First-principles data

HgRh2O4 (space group Fd-3m) was studied in PET-MAD-S 1.6 (machine-learned potential), where its G_H equals 33.91 GPa, its Hill-averaged Young's modulus equals 95.28 GPa, its C11 equals 195.7 GPa, its C12 equals 152.8 GPa, its C44 equals 46.08 GPa and its Poisson's ratio (Hill) equals 0.405.